Simulation summary

At the r²SCAN level, D022 NbAl3(101) surface in I4/mmm (Al termination above Al and Nb and, on the other side, Al termination above Nb) shows a surface energy averaged over both terminations of 2.29 J/m2 and a mean tensile surface stress averaged over in-plane directions of 1.5 N/m. According to r²SCAN, a neutral Se vacancy in Y(SeO4)F in C2/m (selenium chemical potential at its upper limit) has a formation energy E_f of 6.02 eV. At the r²SCAN level, BiRhS(210) surface in P213 (Rh termination above Bi2S2) shows an E_surf of 0.99 J/m2. At the r²SCAN level, a random solid solution of (CoxRh1−x)2MnSn (x = 0.75) in Fm-3m shows a mean absolute spin magnetic moment within Co atomic spheres of 1.21 μB, a mean absolute spin magnetic moment within Rh atomic spheres of 0.21 μB, a mean absolute spin magnetic moment within Mn atomic spheres of 3.54 μB and a mean absolute spin magnetic moment within Sn atomic spheres of 0.05 μB.